formula & symmetry & functional & hyperbolic window width [eV] & mean imaginary dielectric constant ε₂ due to interband transitions at wavelengths of 800 to 2500 nm \\
\hline
La8P3OSe4 & R-3m & r2SCAN+rVV10 & 0.00 & 11 \\
TiTa6Mo2 & C2/m & r²SCAN & 0.00 & 44 \\
Mg3HfRh4 & P4/mmm & r²SCAN & 0.00 & 29 \\
Ba2In2Bi5 & P4/mmm & r2SCAN+rVV10 & 0.00 & 41 \\
CaPt2Al & P63/mmc & r²SCAN & 0.00 & 36 \\
Ca2CuAu & Amm2 & r²SCAN & 0.00 & 26 \\
LuCd3 & Cmcm & r²SCAN & 0.00 & 38 \\
Ti2WPt & P4/mmm & r²SCAN & 0.00 & 42 \\
CaCo3Ge2 & P6/mmm & r²SCAN & 0.00 & 35 \\
YCo3Al2 & P6/mmm & r²SCAN & 0.00 & 46 \\
Y2RhPd & Pmc21 & r²SCAN & 0.00 & 34 \\
Ca2Au4ZnGe3 & P-4m2 & r²SCAN & 0.00 & 31 \\
Mg3Ag4Ga & I4/mmm & r²SCAN & 0.00 & 29 \\
La2Rh4SnAs3 & P-4m2 & r²SCAN & 0.00 & 29 \\
Mg3PdAg2 & P4/mmm & r²SCAN & 0.00 & 22 \\
Ca3Pd2Au & P4/mmm & r²SCAN & 0.00 & 35 \\
Sr3Pt4Ga7 & C2/m & r²SCAN & 0.00 & 51 \\
Sr2RhIrN2 & Pmmm & r²SCAN & 0.47 & 11 \\
Nb6RhPd & I4/mmm & r²SCAN & 0.00 & 64 \\
Y5SbSe5 & C2/m & r2SCAN+rVV10 & 0.00 & 4.7 \\
Ba3Pd2In9 & Immm & r²SCAN & 0.00 & 42 \\
Zr3Cu4Zn2 & P-3m1 & r²SCAN & 0.00 & 41 \\
Y4C2TeS & P-6m2 & r²SCAN & 0.16 & 4.6 \\
RuRh4Al5 & P4/mmm & r²SCAN & 0.00 & 24 \\
V4CuAlC2 & P-6m2 & r²SCAN & 0.00 & 45 \\
Pd8CuP2 & C2/m & r²SCAN & 0.00 & 38 \\
LaPd2Al2 & I4/mmm & r²SCAN & 0.00 & 37 \\
SrIn4 & C2/m & r²SCAN & 0.00 & 45 \\
Mg4RhPd2Au & R-3m & r²SCAN & 0.00 & 20 \\
La2MgFe2 & Cmmm & r²SCAN & 0.00 & 34 \\
Mg2Co3Ni & R-3m & r²SCAN & 0.00 & 41 \\
La2YMg3Ir2Pt & Amm2 & r²SCAN & 0.00 & 45 \\